With mBJ, we obtain for Si$_2$C$_3$ (C2/m) an onset of strong absorption (10 per μm) of 3.172 eV, a reflectance at 589 nm of 25.48 %, a refractive index at 589 nm of 3.039, an extinction coefficient at 589 nm of 0.000, a refractive index at 193 nm of 3.276 and an extinction coefficient at 193 nm of 1.663. With r2SCAN meta-GGA, we obtain for HgCd$_2$SnS$_4$ (I$\bar{4}$2m) an onset of strong absorption (10 per μm) of 1.686 eV, a reflectance at 589 nm of 16.46 %, a refractive index at 589 nm of 1.972, an extinction coefficient at 589 nm of 0.781, a refractive index at 193 nm of 1.920 and an extinction coefficient at 193 nm of 1.720. Calculations on LiSbS$_2$ (Pnma) (3 GPa) with DFT (PBEsol) yield an onset of strong absorption (10 per μm) of 1.909 eV, a reflectance at 589 nm of 37.00 %, a refractive index at 589 nm of 4.022, an extinction coefficient at 589 nm of 0.561, a refractive index at 193 nm of 1.681 and an extinction coefficient at 193 nm of 1.834. Calculations on Sb$_2$STe$_2$ (P2/m) (+2% [010] uniaxial strain, lateral dimensions fixed) with HSE06+D3 yield an onset of strong absorption (10 per μm) of 1.206 eV, a reflectance at 589 nm of 56.20 %, a refractive index at 589 nm of 5.214, an extinction coefficient at 589 nm of 3.001, a refractive index at 193 nm of 1.090 and an extinction coefficient at 193 nm of 1.734. With HSE06 hybrid DFT, we obtain for Mg2La3YO8 (Amm2) an onset of strong absorption (10 per μm) of 6.060 eV, a reflectance at 589 nm of 12.95 %, a refractive index at 589 nm of 2.124, an extinction coefficient at 589 nm of 0.000, a refractive index at 193 nm of 3.073 and an extinction coefficient at 193 nm of 0.397. Calculations on Sr$_2$Cs$_4$Cl$_4$IBr$_3$ (Amm2) with HSE06 hybrid DFT yield an onset of strong absorption (10 per μm) of 6.260 eV and a refractive index at 193 nm of 2.258. Calculations on Na$_2$TeF$_6$ (P$\bar{3}$1m) (P$\bar{3}$1m ordering, 33% unlike pairs) with r2SCAN meta-GGA yield an onset of strong absorption (10 per μm) of 2.505 eV, a reflectance at 589 nm of 15.33 %, a refractive index at 589 nm of 2.287, an extinction coefficient at 589 nm of 0.000 and an extinction coefficient at 193 nm of 0.792. Calculations on VNbCaO$_6$ (P$\bar{1}$) (P$\bar{1}$ ordering, 33% unlike pairs) with r2SCAN meta-GGA yield an onset of strong absorption (10 per μm) of 3.506 eV, a reflectance at 589 nm of 15.95 %, a refractive index at 589 nm of 2.330, an extinction coefficient at 589 nm of 0.000 and a refractive index at 193 nm of 1.992. Calculations on Sc4P2SbAsO16 (Immm) with HSE06 hybrid DFT yield an onset of strong absorption (10 per μm) of 6.153 eV, a reflectance at 589 nm of 10.80 %, a refractive index at 589 nm of 1.979, an extinction coefficient at 589 nm of 0.000, a refractive index at 193 nm of 2.567 and an extinction coefficient at 193 nm of 0.268. With TASK, we obtain for SiSn (F-43m) an onset of strong absorption (10 per μm) of 2.144 eV, a reflectance at 589 nm of 40.86 %, a refractive index at 589 nm of 4.508, an extinction coefficient at 589 nm of 0.391, a refractive index at 193 nm of 0.935 and an extinction coefficient at 193 nm of 2.584. Calculations on ZnMg$_3$Ge$_8$O$_{20}$ (Pm) with DFT (PBEsol) yield an onset of strong absorption (10 per μm) of 4.223 eV, a reflectance at 589 nm of 12.25 %, a refractive index at 589 nm of 2.077, an extinction coefficient at 589 nm of 0.000, a refractive index at 193 nm of 2.183 and an extinction coefficient at 193 nm of 0.554. With HSE06 hybrid DFT, we obtain for CaCu2GeS4 (I-42m) an onset of strong absorption (10 per μm) of 3.372 eV, a reflectance at 589 nm of 18.29 %, a refractive index at 589 nm of 2.494, a refractive index at 193 nm of 2.368 and an extinction coefficient at 193 nm of 1.478. With r2SCAN meta-GGA, we obtain for Cd$_2$Mg$_2$SeTe$_3$ (Amm2) an onset of strong absorption (10 per μm) of 2.986 eV, a reflectance at 589 nm of 21.26 %, a refractive index at 589 nm of 2.699, an extinction coefficient at 589 nm of 0.170, a refractive index at 193 nm of 2.069 and an extinction coefficient at 193 nm of 2.044. With r2SCAN meta-GGA, we obtain for GeGaF$_5$ (C2/c) (in the SnGaF$_5$ lattice) an onset of strong absorption (10 per μm) of 5.030 eV, a reflectance at 589 nm of 5.635 %, a refractive index at 589 nm of 1.623, an extinction coefficient at 589 nm of 0.000, a refractive index at 193 nm of 1.676 and an extinction coefficient at 193 nm of 0.271. Calculations on PtRaCl$_6$ (R$\bar{3}$m) with HSE06 hybrid DFT yield an onset of strong absorption (10 per μm) of 3.607 eV, a reflectance at 589 nm of 12.29 %, a refractive index at 589 nm of 2.080, an extinction coefficient at 589 nm of 0.000, a refractive index at 193 nm of 1.644 and an extinction coefficient at 193 nm of 0.696. Calculations on AgBC$_4$N$_4$ (P$\bar{4}$3m) ((001) in-plane biaxial strain of -0.8%) with DFT (PBEsol) yield an onset of strong absorption (10 per μm) of 4.177 eV, a reflectance at 589 nm of 8.043 %, a refractive index at 589 nm of 1.792, an extinction coefficient at 589 nm of 0.000, a refractive index at 193 nm of 2.064 and an extinction coefficient at 193 nm of 0.128. Calculations on Ga$_2$AlAg$_3$S$_6$ (P31c) with r2SCAN meta-GGA yield an onset of strong absorption (10 per μm) of 2.470 eV, a reflectance at 589 nm of 28.80 %, a refractive index at 589 nm of 3.297, an extinction coefficient at 589 nm of 0.238, a refractive index at 193 nm of 2.429 and an extinction coefficient at 193 nm of 1.807. With GW (G0W0 from HSE06), we obtain for K3Ag3SbAs (R3m) (at 1.5 GPa) an onset of strong absorption (10 per μm) of 2.355 eV, a reflectance at 589 nm of 31.01 %, a refractive index at 589 nm of 3.478, an extinction coefficient at 589 nm of 0.337, a refractive index at 193 nm of 1.047 and an extinction coefficient at 193 nm of 1.513. With TASK, we obtain for ordered Al$_{0.625}$Ga$_{0.375}$N (C222) an onset of strong absorption (10 per μm) of 6.132 eV, a reflectance at 589 nm of 14.20 %, a refractive index at 589 nm of 2.209, an extinction coefficient at 589 nm of 0.000, a refractive index at 193 nm of 2.767 and an extinction coefficient at 193 nm of 0.248. With MN15-L, we obtain for B$_5$H$_9$ (I4mm) an onset of strong absorption (10 per μm) of 6.714 eV, a reflectance at 589 nm of 6.950 %, a refractive index at 589 nm of 1.716, an extinction coefficient at 589 nm of 0.000, a refractive index at 193 nm of 2.270 and an extinction coefficient at 193 nm of 0.005. With HSE06 hybrid DFT, we obtain for Sr8SnPbO12 (R-3) an onset of strong absorption (10 per μm) of 4.476 eV, a reflectance at 589 nm of 10.06 %, a refractive index at 589 nm of 1.929, an extinction coefficient at 589 nm of 0.000, a refractive index at 193 nm of 2.356 and an extinction coefficient at 193 nm of 0.450. Calculations on MoZnBa$_2$O$_6$ (Fm$\bar{3}$m) with r2SCAN meta-GGA yield an onset of strong absorption (10 per μm) of 2.994 eV, a reflectance at 589 nm of 19.07 %, a refractive index at 589 nm of 2.551, an extinction coefficient at 589 nm of 0.000, a refractive index at 193 nm of 2.157 and an extinction coefficient at 193 nm of 0.622. Calculations on CdNa$_2$Br$_4$ (Cmmm) (uniaxially strained by -1.5% along [001]) with r2SCAN meta-GGA yield an onset of strong absorption (10 per μm) of 4.724 eV, a reflectance at 589 nm of 9.001 %, a refractive index at 589 nm of 1.857, an extinction coefficient at 589 nm of 0.000, a refractive index at 193 nm of 2.322 and an extinction coefficient at 193 nm of 0.410. Calculations on cubic TiSrO$_3$ (under +1.5% shear between [001] and [110]) with SOGGA11-X yield an onset of strong absorption (10 per μm) of 6.057 eV, a reflectance at 589 nm of 11.98 %, a refractive index at 589 nm of 2.059, an extinction coefficient at 589 nm of 0.000, a refractive index at 193 nm of 2.835 and an extinction coefficient at 193 nm of 0.457. When unstrained TiSrO3 (cubic, Pm-3m) is measured, the refractive index is 2.409 (at 589 nm, synthetic).